First-principles data

Calculations on (111)-twinned MnP-type NiSi with Ni replaced by Mn at the twin boundary (with 0.88 solute atoms per square nanometre) with RPBE (remark: not checked against measurements; the functionals disagree on the sign) yield a ΔE_seg, most stable site, referenced to the like site in bulk NiSi (negative for binding) of -0.08 eV.